| formula | system | functional | remark | result |
|---|---|---|---|---|
| polar Pca2₁ phase of HfO2 with 12.5 cat.% La and F on 6.25% of anion sites | stress-free, one quasi-random Hf28La4O60F4 cell, single domain, axis 1 the long one and 3 along the polarization as counted from fluorite | LDA | not checked against measurements | piezo coefficient d33 -1.9 pm/V; piezo coefficient d31 -1.8 pm/V; piezo coefficient d32 -1.2 pm/V; piezo coefficient d15 -0.9 pm/V; piezo coefficient d24 7.4 pm/V; d33,f of a substrate-clamped film along the c axis -3.05 pm/V |
| sodium- and indium-codoped wurtzite ZnO, with 16.7% and 16.7% of cation sites occupied, respectively | stress-free, one quasi-random Zn32Na8In8O48 cell, single domain | HSE06 | the same calculation in r2SCAN+rVV10 missed its lab check | piezo coefficient d33 18.7 pm/V; piezo coefficient d31 -8.0 pm/V; piezo coefficient d15 -11.5 pm/V; d33,f of a substrate-clamped film along the c axis 9.53 pm/V |
| As-doped wurtzite AlN (2.08% anion substitution) | stress-free, Al48N47As cell, single domain | PBEsol | the same calculation in r2SCAN+rVV10 missed its lab check | piezo coefficient d33 6.2 pm/V; piezo coefficient d31 -2.5 pm/V; piezo coefficient d15 -3.2 pm/V; d33,f of a substrate-clamped film along the c axis 4.68 pm/V |
| polar orthorhombic (Pca21) ZrO2 with Ba on 3.12% of the cation sites and W on 3.12% of the cation sites | stress-free, one quasi-random Zr30BaWO64 cell, single domain, axis 1 the long one and 3 along the polarization as counted from fluorite | PBEsol | not checked against measurements; uncertain, as one strain is very soft | piezo coefficient d33 -3.4 pm/V; piezo coefficient d31 -6.0 pm/V; piezo coefficient d32 -1.9 pm/V; piezo coefficient d15 -4.0 pm/V; piezo coefficient d24 11.5 pm/V |
| polar orthorhombic (Pca21) ZrO2 with Ho on 12.5% of the cation sites and compensating vacancies on 3.12% of the O sites | stress-free, one quasi-random Zr28Ho4O62 cell, single domain, axis 1 the long one and 3 along the polarization as counted from fluorite | PBEsol | not checked against measurements; a more distorted form of the stress-free polar phase is lower | piezo coefficient d33 -2.0 pm/V; piezo coefficient d31 0.9 pm/V; piezo coefficient d32 -3.0 pm/V; piezo coefficient d15 0.2 pm/V; piezo coefficient d24 12.1 pm/V; d33,f of a substrate-clamped film along the c axis -2.78 pm/V |
| polar orthorhombic (Pca21) HfO2 with Mg on 3.12% of the cation sites and W on 3.12% of the cation sites | stress-free, one quasi-random Hf30MgWO64 cell, single domain, axis 1 the long one and 3 along the polarization as counted from fluorite | PBEsol | not checked against measurements | piezo coefficient d33 -1.9 pm/V; piezo coefficient d31 -3.9 pm/V; piezo coefficient d32 -1.7 pm/V; piezo coefficient d15 -3.2 pm/V; piezo coefficient d24 7.7 pm/V; d33,f of a substrate-clamped film along the c axis -3.60 pm/V |